DFT results

Crystal	Space group	System	Theory	Remark	Magnetization M [μB per atom]
CoFe2Ni	P4/mmm	-	TPSS	-	2.0
LiNiO7P2	C2	-	r2SCAN+rVV10	-	0.1
Fe3Ni4Pt	R-3m	(0001) plane strained biaxially by +2.25%	DFT-PBEsol	-	1.4
Al2MnTe4	I-42m	-	DFT-PBE	-	0.0
CoMo7	Cmmm	-	DFT-PBE	-	0.2
Cu2CdSnO4	P-3m1	-1% uniaxial strain along [1-100]	DFT-PBEsol	doubtful	0.1
B6Fe20Nb3	Fm-3m	-	DFT-PBE	-	1.1
Mo3ReS8	P-6m2	-	WC	-	0.0
trinickel tellurate	R3	-	DFT-PBE	not the ground state	0.6
Mn3P2Pt3Sb	P-6	at the lattice parameters of Mn3Ni3SbP2	DFT-PBE	-	0.8
CrFePd6	I4mm	+1.5% uniaxial strain along [110], other dimensions held	DFT (LDA)	doubtful: the run may have ended in a false, metastable or unconverged electronic or spin state	0.3
gaspéite (nickel(II) carbonate)	-	+2% [11-20] uniaxial strain	DFT (r2SCAN)	-	0.0